Relaxed structures from a DFT study of Ir(CH2CHCHCH2)Cp adsorbed on Ir(211) precovered with 7.7 CO per nm²

They can include metastable forms and reference structures, such as a clean host or a free molecule. Learned potentials proposed many of the starting structures, and made any amorphous part.

A slab (C23H11Ir121O14), relaxed in rev-vdW-DF2 with the first 60 atoms held:
169
Lattice="13.643 0 0 -2.7286 13.3674 0 0 0 30" pbc="T T F"
Ir 6.822 0 6
Ir -0.273 1.337 6
Ir 6.276 2.674 6
Ir -0.819 4.01 6
Ir 5.73 5.347 6
Ir -1.364 6.684 6
Ir 5.184 8.02 6
Ir -1.91 9.357 6
Ir 4.639 10.694 6
Ir -2.456 12.031 6
Ir 2.183 0.446 6.788
Ir 8.732 1.782 6.788
Ir 1.637 3.119 6.788
Ir 8.186 4.456 6.788
Ir 1.091 5.792 6.788
Ir 7.64 7.129 6.788
Ir 0.546 8.466 6.788
Ir 7.094 9.803 6.788
Ir 0 11.139 6.788
Ir 6.549 12.476 6.788
Ir 11.187 0.891 7.575
Ir 4.093 2.228 7.575
Ir 10.642 3.565 7.575
Ir 3.547 4.901 7.575
Ir 10.096 6.238 7.575
Ir 3.002 7.575 7.575
Ir 9.55 8.912 7.575
Ir 2.456 10.248 7.575
Ir 9.004 11.585 7.575
Ir 1.91 12.922 7.575
Ir 0 0 8.363
Ir 6.549 1.337 8.363
Ir -0.546 2.674 8.363
Ir 6.003 4.01 8.363
Ir -1.091 5.347 8.363
Ir 5.457 6.684 8.363
Ir -1.637 8.02 8.363
Ir 4.912 9.357 8.363
Ir -2.183 10.694 8.363
Ir 4.366 12.031 8.363
Ir 9.004 0.446 9.151
Ir 1.91 1.782 9.151
Ir 8.459 3.119 9.151
Ir 1.364 4.456 9.151
Ir 7.913 5.792 9.151
Ir 0.819 7.129 9.151
Ir 7.367 8.466 9.151
Ir 0.273 9.803 9.151
Ir 6.822 11.139 9.151
Ir -0.273 12.476 9.151
Ir 4.366 0.891 9.938
Ir 10.914 2.228 9.938
Ir 3.82 3.565 9.938
Ir 10.369 4.901 9.938
Ir 3.274 6.238 9.938
Ir 9.823 7.575 9.938
Ir 2.729 8.912 9.938
Ir 9.277 10.248 9.938
Ir 2.183 11.585 9.938
Ir 8.732 12.922 9.938
Ir 13.35 1.333 10.709
Ir 6.257 2.674 10.702
Ir 12.804 4.017 10.715
Ir 5.72 5.353 10.704
Ir 12.269 6.684 10.718
Ir 5.169 8.019 10.71
Ir 11.724 9.35 10.717
Ir 4.62 10.69 10.707
Ir 11.171 12.015 10.711
Ir 4.077 13.362 10.703
Ir 2.174 0.432 11.477
Ir 8.708 1.78 11.48
Ir 1.625 3.118 11.477
Ir 8.168 4.465 11.487
Ir 1.074 5.775 11.521
Ir 7.617 7.129 11.508
Ir 0.529 8.461 11.514
Ir 7.078 9.791 11.479
Ir -0.021 11.135 11.51
Ir 6.527 12.473 11.479
Ir 11.205 0.893 12.309
Ir 4.1 2.224 12.283
Ir 10.644 3.575 12.296
Ir 3.544 4.905 12.286
Ir 10.087 6.246 12.303
Ir 2.976 7.567 12.301
Ir 9.535 8.893 12.304
Ir 2.442 10.245 12.305
Ir 9.013 11.576 12.297
Ir 1.908 12.911 12.292
Ir 6.01 3.994 13.048
Ir 5.43 6.684 13.046
Ir 13.636 0.001 13.065
Ir 6.556 1.331 13.085
Ir 13.095 2.666 13.073
Ir 12.529 5.329 13.074
Ir 11.984 8.013 13.054
Ir 4.887 9.377 13.066
Ir 11.434 10.69 13.066
Ir 4.371 12.041 13.091
Ir 9 0.449 13.827
Ir 1.878 1.768 13.752
Ir 8.429 3.106 13.767
Ir 6.786 11.149 13.761
Ir 1.332 4.392 13.975
Ir 7.819 5.762 13.979
Ir 0.748 7.091 13.979
Ir 7.252 8.477 13.994
Ir 0.2 9.783 13.973
Ir -0.354 12.489 13.981
Ir 4.339 0.902 14.596
Ir 10.869 2.233 14.582
Ir 3.943 3.579 14.593
Ir 10.296 4.874 14.607
Ir 3.321 6.242 14.601
Ir 9.846 7.583 14.602
Ir 2.744 8.908 14.601
Ir 9.207 10.246 14.605
Ir 2.217 11.591 14.597
Ir 8.697 12.9 14.582
C 0.135 6.812 15.701
C 6.547 8.603 15.694
C -0.422 9.658 15.709
H 6.88 0.629 15.832
C 1.211 4.068 15.794
C 7.35 5.728 15.763
C -0.71 12.514 15.788
H 13.478 0.436 15.936
H 13.129 2.19 15.911
C 12.148 2.554 16.242
C 4.781 3.611 16.241
C 9.96 13.12 16.275
C 10.149 4.713 16.445
C 3.594 6.166 16.44
C 10.205 7.636 16.427
C 9.024 10.305 16.445
H 5.261 11.586 16.392
C 2.389 11.658 16.444
Ir 9.819 0.582 16.472
C 4.232 0.973 16.453
H 12.226 3.61 16.498
C 2.885 8.892 16.455
C 7.59 0.429 16.631
H 10.406 12.169 16.558
O -0.23 6.615 16.781
O 6.121 8.73 16.764
O -0.792 9.583 16.802
O 1.183 3.896 16.941
O 7.12 5.761 16.895
O -0.847 12.525 16.938
C 5.429 12.506 16.948
O 5.388 3.612 17.229
C 11.829 0.327 17.315
C 11.545 1.725 17.287
O 4.149 1.023 17.607
C 8.048 1.378 17.604
O 10.033 4.573 17.592
O 3.779 6.122 17.582
O 10.46 7.677 17.556
O 2.971 8.89 17.61
O 8.866 10.369 17.595
O 2.517 11.709 17.596
H 7.776 2.429 17.656
C 6.232 12.655 18.111
H 11.188 2.224 18.191
H 8.988 13.143 18.252
C 8.908 0.671 18.503
H 6.803 11.865 18.593
H 9.43 1.109 19.352

A slab (C23H11Ir121O14), relaxed in rev-vdW-DF2 with the first 60 atoms held:
169
Lattice="13.643 0 0 -2.7286 13.3674 0 0 0 30" pbc="T T F"
Ir 6.822 0 6
Ir -0.273 1.337 6
Ir 6.276 2.674 6
Ir -0.819 4.01 6
Ir 5.73 5.347 6
Ir -1.364 6.684 6
Ir 5.184 8.02 6
Ir -1.91 9.357 6
Ir 4.639 10.694 6
Ir -2.456 12.031 6
Ir 2.183 0.446 6.788
Ir 8.732 1.782 6.788
Ir 1.637 3.119 6.788
Ir 8.186 4.456 6.788
Ir 1.091 5.792 6.788
Ir 7.64 7.129 6.788
Ir 0.546 8.466 6.788
Ir 7.094 9.803 6.788
Ir 0 11.139 6.788
Ir 6.549 12.476 6.788
Ir 11.187 0.891 7.575
Ir 4.093 2.228 7.575
Ir 10.642 3.565 7.575
Ir 3.547 4.901 7.575
Ir 10.096 6.238 7.575
Ir 3.002 7.575 7.575
Ir 9.55 8.912 7.575
Ir 2.456 10.248 7.575
Ir 9.004 11.585 7.575
Ir 1.91 12.922 7.575
Ir 0 0 8.363
Ir 6.549 1.337 8.363
Ir -0.546 2.674 8.363
Ir 6.003 4.01 8.363
Ir -1.091 5.347 8.363
Ir 5.457 6.684 8.363
Ir -1.637 8.02 8.363
Ir 4.912 9.357 8.363
Ir -2.183 10.694 8.363
Ir 4.366 12.031 8.363
Ir 9.004 0.446 9.151
Ir 1.91 1.782 9.151
Ir 8.459 3.119 9.151
Ir 1.364 4.456 9.151
Ir 7.913 5.792 9.151
Ir 0.819 7.129 9.151
Ir 7.367 8.466 9.151
Ir 0.273 9.803 9.151
Ir 6.822 11.139 9.151
Ir -0.273 12.476 9.151
Ir 4.366 0.891 9.938
Ir 10.914 2.228 9.938
Ir 3.82 3.565 9.938
Ir 10.369 4.901 9.938
Ir 3.274 6.238 9.938
Ir 9.823 7.575 9.938
Ir 2.729 8.912 9.938
Ir 9.277 10.248 9.938
Ir 2.183 11.585 9.938
Ir 8.732 12.922 9.938
Ir 13.35 1.333 10.709
Ir 6.257 2.674 10.702
Ir 12.804 4.017 10.714
Ir 5.72 5.353 10.704
Ir 12.269 6.684 10.718
Ir 5.169 8.019 10.71
Ir 11.723 9.35 10.717
Ir 4.62 10.69 10.707
Ir 11.171 12.015 10.711
Ir 4.077 13.362 10.703
Ir 2.174 0.432 11.478
Ir 8.708 1.78 11.48
Ir 1.625 3.118 11.477
Ir 8.168 4.465 11.487
Ir 1.074 5.776 11.521
Ir 7.617 7.129 11.508
Ir 0.529 8.461 11.514
Ir 7.078 9.792 11.479
Ir -0.021 11.136 11.51
Ir 6.527 12.473 11.479
Ir 11.205 0.893 12.309
Ir 4.099 2.224 12.283
Ir 10.644 3.575 12.295
Ir 3.544 4.906 12.286
Ir 10.087 6.247 12.303
Ir 2.976 7.567 12.301
Ir 9.534 8.893 12.304
Ir 2.442 10.245 12.305
Ir 9.012 11.577 12.297
Ir 1.908 12.911 12.292
Ir 6.009 3.994 13.048
Ir 5.43 6.684 13.046
Ir 13.636 0.001 13.065
Ir 6.556 1.331 13.085
Ir 13.095 2.667 13.073
Ir 12.529 5.329 13.074
Ir 11.983 8.013 13.054
Ir 4.887 9.377 13.066
Ir 11.434 10.69 13.066
Ir 4.371 12.041 13.091
Ir 9 0.449 13.828
Ir 1.878 1.768 13.753
Ir 8.429 3.106 13.767
Ir 6.786 11.149 13.762
Ir 1.332 4.393 13.976
Ir 7.819 5.762 13.979
Ir 0.747 7.091 13.979
Ir 7.252 8.477 13.994
Ir 0.2 9.783 13.973
Ir -0.354 12.489 13.981
Ir 4.341 0.903 14.596
Ir 10.87 2.233 14.582
Ir 3.941 3.578 14.592
Ir 10.297 4.874 14.606
Ir 3.322 6.243 14.601
Ir 9.845 7.583 14.602
Ir 2.741 8.908 14.601
Ir 9.206 10.247 14.606
Ir 2.218 11.592 14.597
Ir 8.697 12.901 14.583
C 0.133 6.812 15.701
C 6.543 8.599 15.693
C -0.423 9.66 15.709
H 6.887 0.578 15.812
C 1.211 4.071 15.795
C 7.35 5.724 15.762
C -0.707 12.516 15.789
H 13.48 0.435 15.935
H 13.132 2.191 15.907
C 12.152 2.555 16.24
C 4.768 3.614 16.246
C 9.961 13.12 16.275
C 10.153 4.715 16.445
C 3.597 6.172 16.44
C 10.203 7.639 16.427
C 9.016 10.309 16.445
H 5.299 11.565 16.436
C 2.4 11.656 16.442
Ir 9.823 0.588 16.474
C 4.243 0.969 16.453
H 12.23 3.612 16.494
C 2.864 8.888 16.457
C 7.596 0.407 16.618
H 10.406 12.169 16.558
O -0.233 6.617 16.78
O 6.113 8.724 16.762
O -0.793 9.586 16.801
O 1.184 3.899 16.942
O 7.12 5.753 16.895
O -0.843 12.529 16.939
C 5.45 12.501 16.972
O 5.368 3.619 17.239
C 11.833 0.329 17.316
C 11.551 1.728 17.287
O 4.166 1.017 17.607
C 8.033 1.386 17.571
H 7.746 2.434 17.597
O 10.038 4.576 17.593
O 3.785 6.131 17.581
O 10.457 7.682 17.556
O 2.933 8.881 17.612
O 8.853 10.374 17.594
O 2.535 11.706 17.594
C 6.239 12.689 18.137
H 11.198 2.228 18.192
H 8.993 13.147 18.254
C 8.893 0.714 18.497
H 6.817 11.919 18.643
H 9.4 1.178 19.339

A slab (C23H11Ir121O14), relaxed in rev-vdW-DF2 with the first 60 atoms held:
169
Lattice="13.643 0 0 -2.7286 13.3674 0 0 0 30" pbc="T T F"
Ir 6.822 0 6
Ir -0.273 1.337 6
Ir 6.276 2.674 6
Ir -0.819 4.01 6
Ir 5.73 5.347 6
Ir -1.364 6.684 6
Ir 5.184 8.02 6
Ir -1.91 9.357 6
Ir 4.639 10.694 6
Ir -2.456 12.031 6
Ir 2.183 0.446 6.788
Ir 8.732 1.782 6.788
Ir 1.637 3.119 6.788
Ir 8.186 4.456 6.788
Ir 1.091 5.792 6.788
Ir 7.64 7.129 6.788
Ir 0.546 8.466 6.788
Ir 7.094 9.803 6.788
Ir 0 11.139 6.788
Ir 6.549 12.476 6.788
Ir 11.187 0.891 7.575
Ir 4.093 2.228 7.575
Ir 10.642 3.565 7.575
Ir 3.547 4.901 7.575
Ir 10.096 6.238 7.575
Ir 3.002 7.575 7.575
Ir 9.55 8.912 7.575
Ir 2.456 10.248 7.575
Ir 9.004 11.585 7.575
Ir 1.91 12.922 7.575
Ir 0 0 8.363
Ir 6.549 1.337 8.363
Ir -0.546 2.674 8.363
Ir 6.003 4.01 8.363
Ir -1.091 5.347 8.363
Ir 5.457 6.684 8.363
Ir -1.637 8.02 8.363
Ir 4.912 9.357 8.363
Ir -2.183 10.694 8.363
Ir 4.366 12.031 8.363
Ir 9.004 0.446 9.151
Ir 1.91 1.782 9.151
Ir 8.459 3.119 9.151
Ir 1.364 4.456 9.151
Ir 7.913 5.792 9.151
Ir 0.819 7.129 9.151
Ir 7.367 8.466 9.151
Ir 0.273 9.803 9.151
Ir 6.822 11.139 9.151
Ir -0.273 12.476 9.151
Ir 4.366 0.891 9.938
Ir 10.914 2.228 9.938
Ir 3.82 3.565 9.938
Ir 10.369 4.901 9.938
Ir 3.274 6.238 9.938
Ir 9.823 7.575 9.938
Ir 2.729 8.912 9.938
Ir 9.277 10.248 9.938
Ir 2.183 11.585 9.938
Ir 8.732 12.922 9.938
Ir 13.353 1.341 10.711
Ir 6.262 2.675 10.706
Ir 12.809 4.016 10.72
Ir 5.715 5.349 10.71
Ir 12.269 6.682 10.718
Ir 5.172 8.014 10.707
Ir 11.721 9.348 10.71
Ir 4.625 10.687 10.701
Ir 11.164 12.024 10.707
Ir 4.071 13.365 10.704
Ir 2.169 0.45 11.478
Ir 8.713 1.774 11.479
Ir 1.624 3.114 11.521
Ir 8.172 4.461 11.479
Ir 1.073 5.79 11.521
Ir 7.617 7.122 11.507
Ir 0.524 8.467 11.509
Ir 7.078 9.788 11.484
Ir -0.015 11.138 11.476
Ir 6.525 12.471 11.478
Ir 11.204 0.894 12.309
Ir 4.096 2.241 12.291
Ir 10.651 3.576 12.302
Ir 3.533 4.907 12.296
Ir 10.076 6.245 12.305
Ir 2.978 7.585 12.298
Ir 9.539 8.893 12.299
Ir 2.441 10.246 12.296
Ir 9.014 11.573 12.296
Ir 1.91 12.927 12.284
Ir 5.43 6.677 13.047
Ir 6.567 1.328 13.085
Ir 13.08 2.669 13.057
Ir 6.001 3.989 13.064
Ir 12.53 5.345 13.077
Ir 11.979 8.021 13.051
Ir 4.897 9.376 13.055
Ir 11.438 10.706 13.076
Ir 4.368 12.035 13.085
Ir 10.912 13.351 13.068
Ir 9.003 0.441 13.83
Ir 8.43 3.098 13.762
Ir 6.782 11.138 13.764
Ir -0.302 12.481 13.756
Ir 1.868 1.74 13.99
Ir 1.311 4.442 13.969
Ir 7.817 5.742 13.99
Ir 0.746 7.135 13.968
Ir 7.26 8.46 13.979
Ir 0.165 9.821 13.988
Ir 4.422 0.895 14.586
Ir 10.869 2.228 14.592
Ir 3.887 3.586 14.594
Ir 10.306 4.872 14.609
Ir 3.308 6.262 14.601
Ir 9.845 7.577 14.601
Ir 2.811 8.942 14.603
Ir 9.197 10.239 14.599
Ir 2.128 11.592 14.601
Ir 8.689 12.887 14.579
C 7.254 5.423 15.717
C 0.163 7.135 15.725
C 6.723 8.373 15.74
C -0.615 9.968 15.658
C 1.748 1.505 15.819
C 0.995 4.377 15.788
H 4.381 12.869 15.812
H 13.468 0.396 15.867
H 13.11 2.203 15.917
C 10 13.054 16.236
C 12.126 2.509 16.283
C 3.442 9.314 16.305
C 4.686 0.951 16.421
C 4.171 3.724 16.427
C 10.166 4.733 16.449
C 3.439 6.471 16.446
C 10.2 7.654 16.425
C 8.993 10.306 16.439
C 1.852 11.548 16.441
Ir 9.833 0.61 16.481
H 7.275 2.136 16.457
H 10.503 12.118 16.489
H 12.166 3.555 16.581
C 4.978 13.291 16.617
O -1.104 10.101 16.699
O 6.946 5.201 16.81
O -0.186 7.139 16.827
O 0.871 4.356 16.939
O 6.444 8.309 16.861
C 7.765 1.32 16.985
O 1.733 1.394 16.975
C 11.872 0.229 17.291
C 11.585 1.627 17.322
O 3.923 9.571 17.33
O 4.868 0.979 17.567
O 4.37 3.797 17.565
O 10.052 4.603 17.599
O 3.519 6.588 17.595
O 10.455 7.709 17.554
O 8.825 10.379 17.586
O 1.631 11.491 17.575
H 5.889 11.464 17.577
C 5.755 12.543 17.563
C 8.562 1.433 18.154
H 9.015 13.002 18.198
H 11.272 2.082 18.266
C 9.022 0.114 18.499
H 8.803 2.36 18.67
H 6.939 13.235 19.339

A slab (C23H11Ir121O14), relaxed in rev-vdW-DF2 with the first 60 atoms held:
169
Lattice="13.643 0 0 -2.7286 13.3674 0 0 0 30" pbc="T T F"
Ir 6.822 0 6
Ir -0.273 1.337 6
Ir 6.276 2.674 6
Ir -0.819 4.01 6
Ir 5.73 5.347 6
Ir -1.364 6.684 6
Ir 5.184 8.02 6
Ir -1.91 9.357 6
Ir 4.639 10.694 6
Ir -2.456 12.031 6
Ir 2.183 0.446 6.788
Ir 8.732 1.782 6.788
Ir 1.637 3.119 6.788
Ir 8.186 4.456 6.788
Ir 1.091 5.792 6.788
Ir 7.64 7.129 6.788
Ir 0.546 8.466 6.788
Ir 7.094 9.803 6.788
Ir 0 11.139 6.788
Ir 6.549 12.476 6.788
Ir 11.187 0.891 7.575
Ir 4.093 2.228 7.575
Ir 10.642 3.565 7.575
Ir 3.547 4.901 7.575
Ir 10.096 6.238 7.575
Ir 3.002 7.575 7.575
Ir 9.55 8.912 7.575
Ir 2.456 10.248 7.575
Ir 9.004 11.585 7.575
Ir 1.91 12.922 7.575
Ir 0 0 8.363
Ir 6.549 1.337 8.363
Ir -0.546 2.674 8.363
Ir 6.003 4.01 8.363
Ir -1.091 5.347 8.363
Ir 5.457 6.684 8.363
Ir -1.637 8.02 8.363
Ir 4.912 9.357 8.363
Ir -2.183 10.694 8.363
Ir 4.366 12.031 8.363
Ir 9.004 0.446 9.151
Ir 1.91 1.782 9.151
Ir 8.459 3.119 9.151
Ir 1.364 4.456 9.151
Ir 7.913 5.792 9.151
Ir 0.819 7.129 9.151
Ir 7.367 8.466 9.151
Ir 0.273 9.803 9.151
Ir 6.822 11.139 9.151
Ir -0.273 12.476 9.151
Ir 4.366 0.891 9.938
Ir 10.914 2.228 9.938
Ir 3.82 3.565 9.938
Ir 10.369 4.901 9.938
Ir 3.274 6.238 9.938
Ir 9.823 7.575 9.938
Ir 2.729 8.912 9.938
Ir 9.277 10.248 9.938
Ir 2.183 11.585 9.938
Ir 8.732 12.922 9.938
Ir 13.35 1.333 10.71
Ir 6.255 2.672 10.704
Ir 12.806 4.015 10.713
Ir 5.716 5.347 10.699
Ir 12.27 6.683 10.714
Ir 5.158 8.018 10.705
Ir 11.716 9.349 10.717
Ir 4.614 10.69 10.702
Ir 11.17 12.019 10.711
Ir 4.074 13.364 10.7
Ir 2.173 0.432 11.478
Ir 8.705 1.778 11.482
Ir 1.627 3.12 11.478
Ir 8.165 4.465 11.49
Ir 1.077 5.778 11.52
Ir 7.617 7.118 11.472
Ir 0.533 8.463 11.517
Ir 7.057 9.795 11.475
Ir -0.015 11.138 11.509
Ir 6.519 12.479 11.472
Ir 11.205 0.896 12.309
Ir 4.097 2.224 12.286
Ir 10.643 3.573 12.294
Ir 3.55 4.904 12.286
Ir 10.087 6.237 12.299
Ir 2.975 7.565 12.308
Ir 9.555 8.899 12.296
Ir 2.44 10.246 12.309
Ir 9.018 11.588 12.297
Ir 1.911 12.916 12.293
Ir 11.984 8.011 13.047
Ir 13.636 0.005 13.07
Ir 6.559 1.334 13.085
Ir 13.097 2.665 13.069
Ir 6.007 3.997 13.056
Ir 12.526 5.322 13.066
Ir 5.446 6.696 13.057
Ir 11.431 10.701 13.058
Ir 4.374 12.034 13.077
Ir 4.947 9.368 13.2
Ir 9.002 0.455 13.835
Ir 1.881 1.772 13.755
Ir 8.429 3.106 13.77
Ir 7.367 8.448 13.764
Ir 6.811 11.171 13.763
Ir 1.323 4.389 13.982
Ir 7.81 5.78 13.992
Ir 0.719 7.082 13.968
Ir 0.167 9.789 13.963
Ir -0.355 12.5 13.988
Ir 4.362 0.905 14.591
Ir 10.886 2.238 14.58
Ir 3.918 3.572 14.589
Ir 10.289 4.872 14.607
Ir 3.322 6.227 14.592
Ir 9.826 7.58 14.591
Ir 9.147 10.226 14.619
Ir 2.206 11.601 14.591
Ir 8.691 12.907 14.591
Ir 2.687 8.895 14.744
C 4.647 9.272 15.183
C -0.002 6.785 15.648
C -0.589 9.697 15.649
H 6.974 0.184 15.712
C 1.203 4.119 15.808
C 7.28 5.876 15.757
C -0.671 12.563 15.803
H 13.493 0.345 15.948
H 13.169 2.156 15.887
C 12.193 2.526 16.231
O 5.279 9.38 16.184
C 4.636 3.679 16.292
C 9.953 13.058 16.291
C 10.143 4.706 16.443
C 3.681 6.341 16.414
C 10.104 7.662 16.431
C 8.718 10.273 16.418
C 2.499 11.559 16.422
Ir 9.848 0.665 16.491
C 4.42 0.927 16.45
H 12.273 3.585 16.478
C 2.17 8.747 16.527
C 7.653 0.289 16.552
H 10.361 12.087 16.572
O -0.441 6.585 16.699
O -1.053 9.643 16.706
O 7.006 5.969 16.876
H 7.545 2.502 17.009
O 1.18 3.978 16.959
H 5.576 11.526 16.96
O -0.785 12.605 16.955
C 5.591 12.577 17.239
C 11.851 0.305 17.331
C 7.921 1.513 17.264
C 11.61 1.711 17.302
O 5.176 3.738 17.317
O 3.942 6.444 17.537
O 8.411 10.335 17.536
O 4.46 0.943 17.608
O 10.024 4.561 17.59
O 10.29 7.717 17.573
O 1.847 8.649 17.631
O 2.729 11.533 17.561
H 11.305 2.22 18.219
H 8.998 13.129 18.27
C 8.741 1.185 18.382
C 6.252 13.134 18.369
H 9.122 1.895 19.112
H 6.848 12.577 19.087

A slab (C23H11Ir121O14), relaxed in rev-vdW-DF2 with the first 60 atoms held:
169
Lattice="13.643 0 0 -2.7286 13.3674 0 0 0 30" pbc="T T F"
Ir 6.822 0 6
Ir -0.273 1.337 6
Ir 6.276 2.674 6
Ir -0.819 4.01 6
Ir 5.73 5.347 6
Ir -1.364 6.684 6
Ir 5.184 8.02 6
Ir -1.91 9.357 6
Ir 4.639 10.694 6
Ir -2.456 12.031 6
Ir 2.183 0.446 6.788
Ir 8.732 1.782 6.788
Ir 1.637 3.119 6.788
Ir 8.186 4.456 6.788
Ir 1.091 5.792 6.788
Ir 7.64 7.129 6.788
Ir 0.546 8.466 6.788
Ir 7.094 9.803 6.788
Ir 0 11.139 6.788
Ir 6.549 12.476 6.788
Ir 11.187 0.891 7.575
Ir 4.093 2.228 7.575
Ir 10.642 3.565 7.575
Ir 3.547 4.901 7.575
Ir 10.096 6.238 7.575
Ir 3.002 7.575 7.575
Ir 9.55 8.912 7.575
Ir 2.456 10.248 7.575
Ir 9.004 11.585 7.575
Ir 1.91 12.922 7.575
Ir 0 0 8.363
Ir 6.549 1.337 8.363
Ir -0.546 2.674 8.363
Ir 6.003 4.01 8.363
Ir -1.091 5.347 8.363
Ir 5.457 6.684 8.363
Ir -1.637 8.02 8.363
Ir 4.912 9.357 8.363
Ir -2.183 10.694 8.363
Ir 4.366 12.031 8.363
Ir 9.004 0.446 9.151
Ir 1.91 1.782 9.151
Ir 8.459 3.119 9.151
Ir 1.364 4.456 9.151
Ir 7.913 5.792 9.151
Ir 0.819 7.129 9.151
Ir 7.367 8.466 9.151
Ir 0.273 9.803 9.151
Ir 6.822 11.139 9.151
Ir -0.273 12.476 9.151
Ir 4.366 0.891 9.938
Ir 10.914 2.228 9.938
Ir 3.82 3.565 9.938
Ir 10.369 4.901 9.938
Ir 3.274 6.238 9.938
Ir 9.823 7.575 9.938
Ir 2.729 8.912 9.938
Ir 9.277 10.248 9.938
Ir 2.183 11.585 9.938
Ir 8.732 12.922 9.938
Ir 13.346 1.333 10.705
Ir 6.252 2.673 10.715
Ir 12.8 4.01 10.713
Ir 5.717 5.346 10.713
Ir 12.265 6.682 10.711
Ir 5.16 8.016 10.716
Ir 11.712 9.35 10.714
Ir 4.625 10.691 10.711
Ir 11.173 12.024 10.703
Ir 4.067 13.362 10.715
Ir 2.164 0.441 11.47
Ir 8.713 1.78 11.473
Ir 1.614 3.126 11.477
Ir 8.164 4.465 11.492
Ir 1.075 5.78 11.494
Ir 7.622 7.122 11.489
Ir 0.526 8.469 11.494
Ir 7.075 9.804 11.492
Ir -0.017 11.12 11.481
Ir 6.532 12.463 11.481
Ir 11.191 0.878 12.29
Ir 4.103 2.236 12.296
Ir 10.636 3.572 12.297
Ir 3.539 4.899 12.297
Ir 10.09 6.232 12.304
Ir 3.001 7.576 12.301
Ir 9.545 8.907 12.294
Ir 2.451 10.248 12.299
Ir 9.002 11.579 12.293
Ir 1.913 12.921 12.294
Ir 6.556 1.337 13.116
Ir 13.09 2.658 13.068
Ir 6.002 3.996 13.078
Ir 12.539 5.353 13.08
Ir 5.446 6.691 13.088
Ir 12.005 8.011 13.079
Ir 4.91 9.343 13.076
Ir 11.449 10.698 13.081
Ir 4.356 12.054 13.08
Ir -2.713 13.365 13.082
Ir 8.972 0.455 13.78
Ir 1.872 1.76 13.762
Ir 8.43 3.09 13.786
Ir 0.785 7.124 13.78
Ir 7.34 8.459 13.777
Ir -0.316 12.481 13.765
Ir 1.268 4.426 13.994
Ir 7.831 5.778 14.001
Ir 0.192 9.784 13.994
Ir 6.732 11.137 13.982
Ir 4.24 0.869 14.627
Ir 10.863 2.207 14.592
Ir 3.843 3.562 14.589
Ir 10.354 4.878 14.597
Ir 3.211 6.231 14.61
Ir 9.844 7.585 14.592
Ir 2.742 8.908 14.595
Ir 9.219 10.225 14.609
Ir 2.18 11.596 14.587
Ir 8.808 12.942 14.597
C 0.66 4.205 15.725
C 6.109 11.024 15.713
C 7.272 5.76 15.757
C -0.327 9.747 15.767
C 9.826 12.979 16.149
C 3.749 0.841 16.413
C 11.131 2.092 16.424
C 4.348 3.641 16.368
C 10.557 4.899 16.444
C 10.32 7.73 16.384
C 3.154 8.962 16.407
C 2.441 11.722 16.417
C 3.053 6.154 16.46
C 9.045 10.262 16.46
H 6.969 2.564 16.82
O 0.292 4.068 16.811
O 5.732 10.931 16.803
H 7.421 0.122 16.88
O 6.947 5.767 16.869
O -0.62 9.746 16.885
O 10.544 13.039 17.057
O 3.372 0.817 17.509
C 7.986 0.776 17.549
C 7.724 2.187 17.516
O 4.724 3.697 17.466
O 10.674 7.837 17.481
O 3.465 8.995 17.522
O 11.356 2.042 17.56
O 10.708 4.918 17.593
O 2.908 6.09 17.607
O 8.895 10.295 17.608
O 2.636 11.801 17.559
C 8.793 0.262 18.614
C 8.278 3.004 18.552
H 7.894 4.022 18.639
H 6.074 12.547 18.752
H 9.723 0.759 18.905
H 9.321 2.894 18.861
Ir 7.169 1.398 19.449
H 4.335 2.364 19.594
H 1.977 13.052 19.552
C 5.266 0.395 20.15
C 5.069 1.812 20.173
C 6.357 0.085 21.024
C 6.039 2.378 21.062
H 4.026 12.46 21.217
H 6.153 3.434 21.291
C 6.818 1.308 21.626
H 7.617 1.407 22.356
